Computed values

HSE06 run on SiO2 on Si0.5Ge0.5(001) strained to Si, Si dangling bond (backed by two Si and one Ge, a model of the Pb1 centre) near the interface, 1.0 Å into the Si0.5Ge0.5 from interface 1, total charge -1, reaction: Si-H → H in one of that atom's back bonds (remark: one path at one site in one model; the bonds that change differ from those named; this method missed its lab check) finished: energy of the final state relative to the neutral passivated site alone and an electron at the conduction edge of Si0.5Ge0.5 = 2.09 eV
optB86b-vdW on r2SCAN geometries run on V2AlC (P63/mmc), Au migration by the vacancy mechanism, on Al's site, paired with a vacancy of Al (remark: not checked against measurements) finished: solute–vacancy binding energy (positive = attractive) = -0.01 eV
rev-vdW-DF2 run on the reaction SiH2Cl2* → SiHCl2* + H* on Si-terminated IrSi(011) (axes b < a < c) precovered with 2.5 CH2CHCH2 per nm², 1.57 nm² cell (remark: not checked against measurements) finished: reaction energy with each species adsorbed separately = -1.48 eV
HSE06 run on substitutional Zn on an Al site near the amorphous Al2O3/amorphous InGa3Zn2O8 interface, 0.7 Å into the amorphous Al2O3 from interface 1, at a site bonded to 6 O (remark: one site in one model) finished: spin-only total magnetic moment of the supercell, charge state -1 = 0.00 μB, d_min of the Zn atom (bond to O, q = -1) = 1.962 Å, IAO partial charge on Zn (charge state -1) = 1.57 e
ωB97M-V//ωB97X-D3(BJ) run on the gas-phase dissociation La(NH2)(OEt)2 → La(NH2)(OEt) + OEt (remark: not checked against measurements; a structure keeps a stray imaginary mode) finished: BDE at 0 K = 4.71 eV
RPBE//rev-vdW-DF2 run on dissociation of adsorbed SiH2I2 into SiH2I* and I* on the Ru/Si-terminated (110) surface of CsCl-type RuSi at an I precoverage of 5.1 nm⁻², 0.97 nm² cell (remark: the barrier may be too low, as DFT didn't follow the whole path; it binds differently on the clean surface; the clean surface's value is doubtful) finished: ΔETS relative to the clean surface (gas-phase reference for both) = 2.64 eV
r2SCAN+rVV10 run on short-circuited TiN(111)/Al0.67Sc0.33N(0001)/TiN(111) capacitor with a wurtzite film and Ti-terminated electrodes, 8 cation planes thick, ordered alloy with zigzag chains of the rarer cation, rock-salt TiN strained to fit the film, abrupt single-domain model, polarized from bottom to top, with one added N atom in the layer of cation plane 5 from the bottom, one per 55 Å², neutral cell (remark: not checked against measurements; the electrode is strained by up to 5.6%) finished: formation energy of the inserted nitrogen atom relative to N2 at 0 K, uncorrected = 2.42 eV, number of electrons donated by the defect to the bottom electrode's own atoms (Bader analysis) = -0.16, excess Bader electron count due to the defect, summed over the top electrode's own atoms = 0.13, Bader charge of the added N = -1.43 e
r2SCAN+rVV10 on r2SCAN geometries run on TiN (Fm-3m), cleavage through a sheet of interstitial O in the (100) plane, 2.79 O per nm² or 1 per 4 primitive cells of the plane, neutral cell, cut between atomic planes 2.12 Å apart, with Ti and N outermost on both sides (remark: not checked against measurements) finished: change in rigid work of separation per O atom relative to the pure crystal = -2.31 eV, rigid-block cohesive strength estimated at the separation of maximum traction in r2SCAN = 20.1 GPa, relative change in peak traction compared with the pure crystal, estimated at the r2SCAN peak opening = -40.7 %
r2SCAN ΔSCF on r2SCAN+rVV10 geometries run on clean hexagonal La2O3(0001), surface O atom (bonded to H and 3 La; 0.5 Å above the adsorbate-free surface's top heavy atom) beside reacted HF (split into F (on La) and H (on O)), coverage 0.83 per nm² (remark: its lab check passed, but had no case like this; the substrate's O line converged slowly; other products may be lower) finished: O 1s XPS shift due to initial-state effects, measured from the substrate's own peak = 1.32 eV
rev-vdW-DF2 run on a-SiO2 terminated by OH at an areal density of 4.1 nm⁻², band of the torsion of OH bonded to Si (one mode per cell) at the reacting site after the step O-H* + O-Hf(OH)3* → (O)2Hf(OH)2* + H2O (earlier: HfCl4 binds at O-H and loses Cl as HCl, then H2O replaces the grafted group's Cl with OH, releasing HCl (three times)), 1.5 nm² cell (remark: not checked against measurements; one small patch, and a learned potential made the glass; the product may have lower forms) finished: IIR per cell (E ⊥ surface) = 28 km/mol
HSE06 run on trigonal LiNbO3, Mn_{Nb} (remark: this method missed its lab check on levels) finished: ZPL energy for hole capture by the -2 charge state = 2.79 eV, E_rel (h⁺ capture at q = -2) = 1.23 eV, average phonon energy for hole capture in charge state -2 = 75 meV, lower bound on the Huang–Rhys factor S for hole capture in charge state -2 = 16.4, classical nonradiative hole-trapping barrier (defect charge -2 before capture) = 0.49 eV, emission peak energy for radiative hole capture in charge state -2 = 1.56 eV
HSE06 (partly with r2SCAN force constants) + T-matrix and Boltzmann transport run on Si, Ta_{i}, charge +2, 3 unpaired electrons, no free-carrier scattering, 1e20 defects/cm³ (remark: the same calculation in r2SCAN missed its lab check on dopants that give free carriers; leaves out scattering by the defect's spin or reorientation) finished: kL (T = 200 K) = 66.0 W m⁻¹ K⁻¹, kL (T = 400 K) = 41.7 W m⁻¹ K⁻¹, kL (T = 600 K) = 31.9 W m⁻¹ K⁻¹
r2SCAN run on amorphous In-Zn oxide (In:Zn = 1:3), Zn atom (bonded to 4 O; 2.08 Å from the defect) at an O vacancy (charge +2; the missing O was bonded to 1 In and 3 Zn; nearest metals Zn at 2.1 Å, Zn at 2.1 Å, In at 2.5 Å, Zn at 2.8 Å and In at 3.3 Å) (remark: such values missed their lab check; a learned potential made the glass) finished: electric quadrupole interaction constant C_Q(⁶⁷Zn) = -20.7 MHz, electric-field-gradient (EFG) asymmetry η = 0.66
r2SCAN run on Ru (P63/mmc), ordered alloy with Te substituting for 1 of 16 Ru atoms, neutral Ru15Te cell of symmetry P-6m2, in tension along [0001], other stresses relaxed (remark: run without spin, though a magnetic state lies lower at the highest stress) finished: volume strain εV in tension at ε = 11.2% = 6.8 %, volume strain εV in tension at ε = 12.5% = 7.5 %, volume strain εV in tension at ε = 15% = 8.9 %
HSE06 at r2SCAN's lattice run on beta-Ga2O3 (C2/m), Ge on Ga's site next to N on O's site, charge 0, at a 4-fold site of Ga and a 4-fold site of O, Cs symmetry finished: nitrogen–germanium bond distance in the defect center = 1.786 Å
rev-vdW-DF2 run on Zr(CH3C(CH2)CH3)F3 adsorbed on Al-terminated D023-ZrAl3(110) finished: r_max(Zr–F), adsorbate-internal bonds = 2.16 Å